fluorite-type manganese(II) fluoride; r2SCAN+U; elastic stiffness constant C11: 224 GPa; elastic stiffness constant C12: 61.9 GPa; elastic stiffness constant C44: 20.8 GPa